HF-modified α-quartz SiO2(0001) (initially bare, siloxane-bridged, 3.5 HF/nm²), recoil ejection of SiF(OH) from the surface, SiF(OH) recoiling as a unit along the outward normal, bound to the surface by 2 Si–O bonds, its Si initially 2.08 Å below the uppermost atom, 1.44 nm² supercell at 0 K; r²SCAN; pre-recoil average Bader net charge of the oxygen atoms bonded to it: -1.62 e